We ran ωB97M-V//r2SCAN+rVV10 with a CCSD(T) cluster correction on the reaction H(g) + Cl* → HCl(g) (abstraction by a radical) at a surface Si atom on otherwise H-covered 4H-SiC(11-20) (next to an H-covered C atom, in-plane cell area 1.07 nm²) (remark: not checked against measurements) and found that its adsorption energy before reaction (negative if bound) is 0.03 eV, its reaction energy (from the separated reactants to the separated products) is 0.34 eV, its reaction energy (from the separated reactants to the adsorbed products, before desorption) is 0.19 eV and its desorption energy of the gaseous product is 0.15 eV.
When the etch step (*N)2SiF2 + CHF3(g) → (*N)SiF3 + *N(CHF2) (CHF3 breaking the Si-N back bond; once the site has reacted with 1 HF) on a-Si3N4 with coverages of 4.3 nm⁻² for F and 4.3 nm⁻² for NH (site: Si, initial bonds: F 1.58 Å, F 1.58 Å, N 1.72 Å, N 1.74 Å, bond broken: 1.72 Å, cell area: 1.16 nm²) is calculated with RPBE//r2SCAN+rVV10 (remark: not checked against measurements; one patch of a glass that a learned potential made; one site of one small amorphous model; the surface is metastable, as it has a lower form), the adsorption energy before reaction (negative if bound) is 0.04 eV and the reaction energy (from the separated reactants to the product, at the best site found) is -0.37 eV.
We ran r2SCAN+rVV10 on the reaction BCl3(g) → BCl2* + Cl* (dissociative adsorption; the two halves go to neighbouring atoms of two dimers in one row) at whichever two nearby dimer atoms give the lowest path (bare Ge and bare Ge) on clean Ge(001)-2×1 (2.56 nm² cell) (remark: not checked against measurements) and found that its adsorption energy before reaction (negative if bound) is -0.99 eV and its reaction energy (from the separated reactants to the product) is -1.30 eV.
We ran RPBE//r2SCAN+rVV10 on the etch step (*Si)(*SiH)SiF2 + HF(g) → (*Si)SiF3 + *SiH2 (HF breaking the Si-Si chain bond; once the site has reacted with 1 HF) on (110) surface of silicon with every outermost atom terminated by a single hydrogen atom (cell area 1.25 nm²) (remark: not checked against measurements) and found that its adsorption energy before reaction (negative if bound) is -0.10 eV, its reaction energy (from the separated reactants to the product) is -0.12 eV and its reaction energy (from the separated reactants to the product, at the best site found) is -0.17 eV.
We ran HSE06-D3(BJ)//r2SCAN+rVV10 on the reaction Si2H6(g) → Si2H5* + H* (dissociative adsorption) at the two atoms of one dimer (bare Ge and bare Ge) on clean Si(001) 2×1 surface terminated by two atomic layers of Ge (2.36 nm² supercell) (remark: not checked against measurements) and found that its adsorption energy before reaction (negative if bound) is -0.74 eV and its reaction energy (from the separated reactants to the product) is -1.94 eV.
When the etch step CCl4(g) → CCl3 (on 2 Ru) + Cl (on 3 Ru), where the CCl3 is held only through its Cl, with no bond from its C to the surface (CCl4 breaking its C-Cl bond) on bare ruthenium (0001) facet (1.01 nm² supercell) is calculated with r2SCAN+rVV10 (remark: not checked against measurements), the adsorption energy before reaction (negative if bound) is -1.63 eV.
When the ligand transfer F* + Hacac → acac* + HF, which hands acac to a top Al atom (originally bonded to 6 F) on α-AlF3(01-12) at its sixfold-coordinated site (1.92 nm² supercell) is calculated with ωB97M-V//r2SCAN+rVV10 (remark: not checked against measurements), the adsorption energy before reaction (negative if bound) is -2.38 eV, the reaction energy (from the separated reactants to the adsorbed products, before desorption) is -2.27 eV and the reaction energy (from the separated reactants to the separated products, in the surface's lowest form found) is -1.33 eV.
We ran HSE06-D3(BJ)//r2SCAN+rVV10 on the etch step (*O)2SiF2 + HF(g) → (*O)SiF3 + *OH (HF breaking the Si-O back bond, with a neighbouring group of the surface as the proton's relay; once the site has reacted with 1 HF) on amorphous SiO2 with 1.4 free OH per nm² (at the Si that starts bonded to F at 1.58, F at 1.58, O at 1.59 and O at 1.60 Å, whose 1.60 Å bond breaks, 1.45 nm² cell) (remark: not checked against measurements; one patch of a glass that a learned potential made; one site of one small amorphous model; the surface is metastable, as it has a lower form) and found that its adsorption energy before reaction (negative if bound) is -0.39 eV.